At the r2SCAN level, a regular Hf-O bond near the interface of amorphous HfO2 on amorphous InGa3Zn2O8 (1.6 Å into the amorphous HfO2 from interface 2, total charge 0, reaction: Hf-O + H2 → Hf-H + H-O) (remark: one path at one site in one model; not checked against measurements) shows a forward activation energy of 0.89 eV, an energy of the transition state relative to the final state of 0.31 eV and an energy of reaction (final minus initial state) of 0.59 eV. According to r2SCAN, Si dangling-bond defect of the N_2O≡Si type near the interface of Si4O5N2 on Si(001) (4.1 Å into the amorphous Si4O5N2 from interface 1, total charge 0, reaction: Si-Cl + H2O → Si-OH + HCl) (remark: one path at one site in one model; an end point may not be fully relaxed; the path dips below its start; not checked against measurements) has a forward activation energy of 0.72 eV and an energy of reaction (final minus initial state) of -0.07 eV. At the HSE06 level, a near-interface Si dangling bond with three N back-bonds at Si3N4 on both polar faces of Al0.25Ga0.75N (1.0 Å into the amorphous Si3N4 from interface 2, the N face, (000-1), of Al0.25Ga0.75N against Si3N4, total charge 0, reaction: among the atoms of Si• + HCl, a step that breaks N-Si and Si-H and forms N-H and Si-Cl) (remark: one path at one site in one model; a more direct path may be much lower; the dangling bond's spin starts on another atom; not checked against measurements) shows a forward activation energy of 1.10 eV. According to HSE06, defect-free O site near the all-amorphous interface of SiO2 on InGaZnO4 (4.2 Å into the amorphous InGaZnO4 from interface 1, total charge +1, reaction: O-H → H on another O, sought towards the channel's middle) (remark: one path at one site in one model; the reactants have a lower arrangement; not checked against measurements) has a forward activation energy of 0.34 eV and an energy of reaction (final minus initial state) of -0.01 eV. According to HISS, an O vacancy near the interface of amorphous ZrO2 on amorphous Al2O3 (0.1 Å into the amorphous Al2O3 from interface 1, total charge +1, reaction: H in the O vacancy → the vacancy + H on a nearby anion) (remark: one path at one site in one model; not checked against measurements) has a forward activation energy of 2.30 eV, an energy of the transition state relative to the final state of 0.17 eV and an energy of reaction (final minus initial state) of 2.13 eV. At the LC-ωPBE level, an N dangling bond (backed by two Si) near the interface of nitrided SiO2 on Si0.75Ge0.25(110) strained to Si (0.3 Å into the amorphous SiO2 from interface 2, total charge 0, reaction: N• + H2 → N-H + H) (remark: one path at one site in one model; the released atom ends up bonded, not free; the reactants have a lower arrangement; not checked against measurements) shows a forward activation energy of 0.52 eV and an energy of reaction (final minus initial state) of -1.18 eV. According to LC-ωPBE, a Si3≡Si• dangling bond near the SiO2/Si(001) interface (0.7 Å into the Si from interface 2, total charge 0, reaction: Si• + H2 → Si-H + H) (remark: one path at one site in one model; the released atom ends up bonded, not free; an end point may not be fully relaxed; more than one step, with one saddle converged; the same calculation in HSE06 missed its lab check) has a forward activation energy of 1.11 eV. At the HISS level, an O vacancy near the interface of GeO2 on Ge(001) (0.6 Å into the amorphous GeO2 from interface 1, total charge +1, reaction: among the atoms of Ge-H-Ge, a step that breaks Ge-H and forms Ge-Ge and O-H) (remark: one path at one site in one model; a more direct path may be much lower; an end point may not be fully relaxed; may include a change elsewhere in the stack; more than one step, with one saddle converged; not checked against measurements) shows a forward activation energy of 1.55 eV.